Computed values

formula  system  method  remark  oxygen K-edge absorption threshold shift ΔE relative to the same atom in the absence of the defect [eV]  O K-edge XANES centroid shift (same atom, with defect minus without) [eV]
non-crystalline In-Ga oxide of metal composition In:Ga = 2:1  O atom (neighbours Ga at 1.88 Å (which has 5 O), In at 2.07 Å (5 O), In at 2.22 Å (6 O); 3.53 Å from the defect) at an O vacancy (charge +2; the missing O was bonded to 2 In and 1 Ga; nearest metals Ga at 2.6 Å, In at 2.6 Å, In at 2.8 Å, In at 3.2 Å and In at 3.4 Å)  r2SCAN with a full core hole  such values missed their lab check; a learned potential made the glass; includes a lasting rearrangement of the glass  -0.40  -0.06
amorphous Ga-Zn oxide (Ga:Zn = 5:1)  O atom (of a hydroxyl; neighbours Ga at 1.89 Å (which has 4 O), Ga at 1.90 Å (4 O); H at 0.991 Å; 0.99 Å from the defect) at interstitial H (charge +1; as a hydroxyl; nearest metals Ga at 2.4 Å, Ga at 2.5 Å, Ga at 2.7 Å, Ga at 3.1 Å and Ga at 3.4 Å)  LAK with a full core hole on r2SCAN geometries  such values missed their lab check; a learned potential made the glass; includes a lasting rearrangement of the glass  1.76  0.88
amorphous InGaZnO4 of low density (5.24 g/cm³)  O atom (neighbours Zn at 1.89 Å (which has 3 O), In at 2.11 Å (5 O), In at 2.17 Å (5 O); 2.7 Å from the defect) at an O vacancy (charge 0; the missing O was bonded to 2 Ga and 1 Zn; nearest metals Ga at 1.4 Å, Ga at 1.6 Å, Zn at 2.2 Å, Ga at 3.3 Å and In at 3.3 Å)  r2SCAN with half a core hole  such values missed their lab check; a learned potential made the glass  -0.07  -0.17